First-principles data

Compound & Symmetry & Functional & Result & experiment \\
\hline
La5Sb4S & I4/m & r2SCAN+rVV10 & density 6.12 g/cm³; energy above competing phases 22 meV/atom; cohesive energy 5.23 eV/atom; states at Fermi level 0.26 per eV per atom & - \\
Ag$_{2}$Zn$_{2}$TeO$_{6}$ & C2/m, No. 12 & r2SCAN & density 6.18 g/cm³; energy above competing phases 30 meV/atom; cohesive energy 3.60 eV/atom & - \\
BaSn$_{3}$S$_{4}$ & Pm, No. 6 & r2SCAN & density 4.77 g/cm³; energy above competing phases 43 meV/atom; cohesive energy 3.89 eV/atom & - \\
TiPt$_{12}$In$_{3}$ & Im$\bar{3}$m, No. 229 & r2SCAN & density 17.85 g/cm³; energy above competing phases 3 meV/atom; cohesive energy 5.58 eV/atom; states at Fermi level 0.65 per eV per atom & - \\
CaMg$_{2}$Ga$_{4}$ & I4/mmm, No. 139 & r2SCAN & density 4.37 g/cm³; energy above competing phases 101 meV/atom; cohesive energy 2.67 eV/atom; states at Fermi level 0.46 per eV per atom & - \\
Y$_{16}$Hf$_{15}$TiO$_{56}$ & R$\bar{3}$m, No. 166 & r2SCAN & density 7.37 g/cm³; energy above competing phases 34 meV/atom; cohesive energy 7.52 eV/atom & - \\
PbLa$_{3}$I$_{3}$ & I4$_{1}$32, No. 214 & r2SCAN+rVV10 & density 6.16 g/cm³; energy above competing phases -7 meV/atom; cohesive energy 4.25 eV/atom; states at Fermi level 0.45 per eV per atom & - \\
Mg3In2S6 & R3 & r2SCAN & density 3.01 g/cm³; energy above competing phases 55 meV/atom; cohesive energy 3.73 eV/atom & - \\
Ni$_{16}$MnSn$_{15}$O$_{48}$ & R3, No. 146 & r2SCAN+U & density 6.65 g/cm³; energy above competing phases 55 meV/atom & - \\
LaTaON2 & Fmmm & r2SCAN+rVV10 & density 9.27 g/cm³; energy above competing phases 47 meV/atom; cohesive energy 7.27 eV/atom & - \\
Hf$_{2}$Zn$_{3}$Al$_{3}$ & P4mm, No. 99 & r2SCAN & density 8.09 g/cm³; energy above competing phases 8 meV/atom; cohesive energy 3.88 eV/atom; states at Fermi level 0.26 per eV per atom & - \\
grossite CaAl$_{4}$O$_{7}$ & - & r2SCAN & density 2.90 g/cm³; energy above competing phases 3 meV/atom; cohesive energy 6.34 eV/atom & density = 2.91 g/cm³ (monoclinic) \\
B2 YAu & Pm-3m & r2SCAN & density 10.30 g/cm³; energy above competing phases 41 meV/atom; cohesive energy 4.69 eV/atom; states at Fermi level 0.51 per eV per atom & - \\
Tm2GeI2 & R-3m & r2SCAN+rVV10 & density 7.10 g/cm³; energy above competing phases -59 meV/atom & - \\
Sr$_{24}$CoIr$_{7}$O$_{48}$ & P$\bar{1}$, No. 2 & r2SCAN & density 6.34 g/cm³; energy above competing phases 8 meV/atom; cohesive energy 5.22 eV/atom & - \\
Ag$_{2}$GeTeS$_{2}$ & Cc, No. 9 & r2SCAN & density 5.27 g/cm³; cohesive energy 3.20 eV/atom & - \\
In$_{3}$GaO$_{6}$ & R$\bar{3}$, No. 148 & r2SCAN+rVV10 & density 7.00 g/cm³; energy above competing phases 18 meV/atom; cohesive energy 4.76 eV/atom & - \\
Sc$_{8}$VSi$_{7}$O$_{28}$ & Cm, No. 8 & r2SCAN0 & density 3.47 g/cm³; energy above competing phases 8 meV/atom & - \\
TlNiS & I41/a & r2SCAN+rVV10 & density 8.42 g/cm³; energy above competing phases 69 meV/atom; cohesive energy 3.78 eV/atom; states at Fermi level 0.29 per eV per atom & - \\
Ho$_{3}$NiSi$_{2}$ & Pnma, No. 62 & r2SCAN & density 7.93 g/cm³; energy above competing phases -26 meV/atom; states at Fermi level 0.45 per eV per atom & - \\
Al$_{2}$Te$_{3}$ & R$\bar{3}$m, No. 166 & r2SCAN+D4 & density 5.28 g/cm³; energy above competing phases 110 meV/atom; states at Fermi level 0.16 per eV per atom & Al2Te3 (defect wurtzite): density = 4.5 g/cm³ \\
NaTa$_{3}$N$_{5}$ & Cmcm, No. 63 & r2SCAN & density 9.98 g/cm³; energy above competing phases 42 meV/atom; cohesive energy 6.60 eV/atom; states at Fermi level 0.26 per eV per atom & - \\
Tl$_{4}$Nb$_{4}$O$_{13}$ & Pmma, No. 51 & r2SCAN & density 7.74 g/cm³; energy above competing phases -1 meV/atom; cohesive energy 5.63 eV/atom & - \\
D03 NdMg$_{3}$ & - & r2SCAN & density 3.57 g/cm³; energy above competing phases -34 meV/atom; states at Fermi level 0.45 per eV per atom & - \\